formula; system; method; shortest Si-N distance from the solute [Å]; Bader charge of the Si solute [e]; Voronoi volume of the Si solute [Å³]
Ti-site Si at the Σ5 (310)[001] symmetric tilt grain boundary of cubic rock-salt TiN; most energetically favourable site, 1 impurity atom per 0.57 nm²; DFT (r2SCAN); 1.85; 2.13; 9.5